Simulation summary

## (000-1) face of 4H-SiC with one hydrogen atom bonded to every surface carbon atom, etch step (*Si)3CH + HCl(g) → (*Si)3CCl + H2(g) (HCl replacing H), cell area 0.98 nm²
RPBE//r2SCAN+rVV10 results
remark: not checked against measurements; on the hexagonally stacked one of this polytype's two terraces
binding energy of the reactant to the surface (negative if bound): 0.07 eV
overall reaction energy (isolated reactants to isolated products): 0.96 eV
energy of the adsorbed products relative to the separated reactants: 0.97 eV
desorption energy of the gas-phase product: -0.02 eV

## β-ZrF4(-111), ligand transfer F* + SiBr4 → Br* + SiFBr3, which hands Br to a top Zr atom (originally bonded to 6 F), 1.80 nm² cell
r2SCAN+rVV10 results
remark: not checked against measurements
initial-state adsorption energy E<sub>ads</sub> (negative values indicate binding): -0.51 eV
overall reaction energy, separated reactants to separated products: -0.28 eV
reaction energy before product desorption, relative to the separated reactants: -0.84 eV
E<sub>des</sub> of the gaseous product: 0.55 eV

## α-cristobalite SiO2(101) with 4.9 NH2 per nm², etch step (*O)3Si(NH2) + HF(g) → (*O)2SiF(NH2) + *OH (HF breaking the Si-O back bond), 1.63 nm² cell
r2SCAN+rVV10 results
remark: not checked against measurements; the surface is metastable, as it has a lower form
binding energy of the reactant to the surface (negative if bound): -0.71 eV
energy of reaction (infinitely separated reactants to product): 0.11 eV
ΔE<sub>r</sub> for the best of the sites examined (separated reactants to product): -0.58 eV

## clean (110) surface of GaSb, reaction Sb(CH3)3(g) → Sb(CH3)2* + CH3* (dissociative adsorption; Sb(CH3)2 goes to the Sb atom and CH3 to the Ga atom) at two bonded surface atoms (bare Ga and bare Sb), 1.58 nm² supercell
r2SCAN+rVV10 results
remark: not checked against measurements
binding energy before reaction (negative if bound): -1.08 eV
E<sub>rxn</sub> (product vs. separated reactants): -1.35 eV

## GaAs(100)-(2×2), ending in As dimers with one H each, etch step *AsH + HI(g) → I (on 2 Ga) + *AsH-H (HI splitting its H-I bond), 1.28 nm² cell
rev-vdW-DF2//r2SCAN+rVV10 results
remark: not checked against measurements
initial-state adsorption energy E<sub>ads</sub> (negative values indicate binding): -0.33 eV
product energy with respect to the separated reactants: -0.93 eV

## amorphous InGaZnO4 with 6.9 OH per nm², reaction O-H* + Si2H6 → O-SiH3* + SiH4 (first ligand exchange), 1.16 nm² cell
HSE06-D3(BJ)//r2SCAN+rVV10 results
remark: not checked against measurements; one patch of a glass that a learned potential made
initial-state adsorption energy ΔE<sub>ads</sub> (negative if energetically favourable): -0.63 eV
overall reaction energy ΔE (isolated reactants → isolated products): -1.06 eV
E(separated products) − E(separated reactants) at the best site found: -1.17 eV
ΔE (separated reactants → adsorbed products, before desorption): -1.49 eV
gaseous product desorption energy: 0.43 eV

## Si(100)-2×1 covered by NH<sub>2</sub> and H (one each per dimer), same-side NH<sub>2</sub> arrangement along the dimer row, reaction N-H* + SiH2Cl2 → N-SiH2Cl* + HCl (first ligand exchange), 1.18 nm² supercell
HSE06-D3(BJ)//r2SCAN+rVV10 results
remark: not checked against measurements
binding energy before reaction (negative if bound): -0.52 eV

## clean germanium (001) surface with a 2×1 reconstruction, reaction H2Se(g) → SeH* + H* (dissociative adsorption) at neighbouring atoms of two dimers in one row (bare Ge and bare Ge), 2.56 nm² supercell
RPBE//r2SCAN+rVV10 results
remark: not checked against measurements
binding energy before reaction (negative if bound): -0.32 eV
E<sub>rxn</sub> (product vs. separated reactants): -1.02 eV

## hydroxylated α-Al<sub>2</sub>O<sub>3</sub>(0001) (5.1 terminal OH nm⁻², 5.1 bridging OH nm⁻²), reaction O-H* + ZnEt2 → O-ZnEt* + C2H6 (first ligand exchange), cell area 1.37 nm²
rev-vdW-DF2//r2SCAN+rVV10 results
remark: not checked against measurements
initial-state adsorption energy ΔE<sub>ads</sub> (negative if energetically favourable): -0.54 eV
overall reaction energy ΔE (isolated reactants → isolated products): -1.65 eV
E(separated products) − E(separated reactants) at the best site found: -1.73 eV
ΔE (separated reactants → adsorbed products, before desorption): -1.91 eV
gaseous product desorption energy: 0.27 eV

## β-Si<sub>3</sub>N<sub>4</sub>(0001) surface with 6.0 NH<sub>2</sub>/nm² and 6.0 NH/nm², reaction N-Si(SiCl3)Cl2* + NH2 → N-Si(SiCl3)Cl(NH2)* + Cl (ligand's substitution by a radical; following N-H* + Si2Cl6 → N-Si(SiCl3)Cl2* + HCl; the grafted Si is bonded to one NH of the surface; SiCl3 = trichlorosilyl), cell area 1.50 nm²
rev-vdW-DF2//r2SCAN+rVV10 results
remark: not checked against measurements; a state is metallic, and so sensitive to the k-mesh; the surface has already gained unpaired spins
initial-state adsorption energy ΔE<sub>ads</sub> (negative if energetically favourable): -1.62 eV

## F-terminated Si<sub>0.5</sub>Ge<sub>0.5</sub>(100)-(2×1) surface with one F per dimer atom, etch step (*Ge)GeF3 + HF(g) → *GeH + GeF4(g) (HF breaking the last Ge-Ge back bond; once the site has reacted with 2 F2), 1.22 nm² supercell
ωB97M-V//r2SCAN+rVV10 results
remark: not checked against measurements; one random arrangement of the alloy
initial-state adsorption energy E<sub>ads</sub> (negative values indicate binding): -0.45 eV
overall reaction energy, separated reactants to separated products: 0.47 eV
reaction energy before product desorption, relative to the separated reactants: -0.08 eV
E<sub>des</sub> of the gaseous product: 0.55 eV

## clean InAs(001)-β2(2×4), reaction PH3(g) → PH2* + H* (dissociative adsorption) at the two atoms of one dimer (bare As and bare As), the dimer is a top one, 2.96 nm² cell
r2SCAN+rVV10 results
remark: not checked against measurements
binding energy before reaction (negative if bound): -0.65 eV
E<sub>rxn</sub> (product vs. separated reactants): 0.08 eV

## hydroxylated anatase TiO<sub>2</sub>(001) surface with a terminal OH density of 4.7 nm⁻², reaction O-H* + TiF4 → O-TiF3* + HF (first ligand exchange), 1.28 nm² supercell
r2SCAN+rVV10 results
remark: not checked against measurements
binding energy before reaction (negative if bound): -1.13 eV
reaction energy ΔE, separated reactants → separated products: -0.26 eV
energy of the separated products relative to the separated reactants, at the best site found: -0.34 eV
reaction energy ΔE, separated reactants → adsorbed products (before desorption): -0.71 eV
product desorption energy: 0.45 eV

## θ-TaN(0001), with a full layer of NH in the places of the next N, reaction N-H* + Hf(NMe2)4 → N-Hf(NMe2)3* + HNMe2 (first ligand exchange), 0.89 nm² supercell
rev-vdW-DF2//r2SCAN+rVV10 results
remark: not checked against measurements; its electronic state is in doubt
binding energy before reaction (negative if bound): -0.73 eV
reaction energy ΔE, separated reactants → separated products: -0.82 eV
energy of the separated products relative to the separated reactants, at the best site found: -0.96 eV
reaction energy ΔE, separated reactants → adsorbed products (before desorption): -0.49 eV

## hydroxylated wurtzite ZnO(0001), with 5.6 bridging OH per nm², reaction O-InMe(dmp)* + H2O → O-In(OH)(dmp)* + CH4 (co-reactant's ligand exchange; following O-H* + InMe2(dmp) → O-InMe(dmp)* + CH4; the grafted In is bonded to one O and one OH of the surface; dmp = 3-dimethylaminopropyl), 1.08 nm² cell
r2SCAN+rVV10 results
remark: not checked against measurements; the polar slab has an unscreened field; the reference surface relaxed to a lower form
binding energy before reaction (negative if bound): -1.09 eV
energy of the separated products relative to the separated reactants, at the best site found: -0.88 eV

## hydroxylated rutile SnO2(110), with 4.7 terminal OH and 4.7 bridging OH per nm², reaction O-H* + Ti(NMe2)4 → O-Ti(NMe2)3* + HNMe2 (first ligand exchange), 1.29 nm² cell
RPBE//r2SCAN+rVV10 results
remark: not checked against measurements; charge probably enters the slab's conduction band, so it's sensitive to the k-mesh and method; sensitive to the slab's thickness
binding energy before reaction (negative if bound): 0.60 eV
energy of the separated products relative to the separated reactants, at the best site found: 0.22 eV

## clean GaP(001)-2×4 with mixed dimers, reaction PH2C(CH3)3(g) → PHC(CH3)3* + H* (dissociative adsorption; PHC(CH3)3 goes to the Ga atom and H to the P atom) at the two atoms of one dimer (bare Ga and bare P), cell area 2.36 nm²
rev-vdW-DF2//r2SCAN+rVV10 results
remark: not checked against measurements
initial-state adsorption energy ΔE<sub>ads</sub> (negative if energetically favourable): -0.97 eV
energy change on forming the product from the separated reactants: -0.92 eV

## hydroxylated monoclinic ZrO<sub>2</sub>(001), with 7.5 bridging OH per nm², reaction O-Ta(NMe2)4* + H2O → O-Ta(NMe2)3(OH)* + HNMe2 (co-reactant's ligand exchange; following O-H* + Ta(NMe2)5 → O-Ta(NMe2)4* + HNMe2; the grafted Ta is bonded to two O of the surface), cell area 1.07 nm²
RPBE//r2SCAN+rVV10 results
remark: not checked against measurements
initial-state adsorption energy ΔE<sub>ads</sub> (negative if energetically favourable): 0.00 eV
overall reaction energy ΔE (isolated reactants → isolated products): -1.85 eV
E(separated products) − E(separated reactants) at the best site found: -2.28 eV

## diamond(111) with a full monolayer of F on the top C atoms, one each, etch step (*C)3CF + F(g) → (*C)2CF2 + *C• (F• breaking the C-C back bond), 0.88 nm² supercell
HSE06-D3(BJ)//r2SCAN+rVV10 results
remark: not checked against measurements
initial-state adsorption energy E<sub>ads</sub> (negative values indicate binding): -0.03 eV

## β-PbF<sub>2</sub> (111) facet, ligand transfer F* + Si(CH3)4 → CH3* + SiF(CH3)3, which hands CH3 to a top Pb atom (originally bonded to 7 F), 1.35 nm² supercell
ωB97M-V//r2SCAN+rVV10 results
remark: not checked against measurements
initial-state adsorption energy E<sub>ads</sub> (negative values indicate binding): -0.43 eV
reaction energy ΔE = E(separated products) − E(separated reactants), lowest-energy surface structure found: 0.65 eV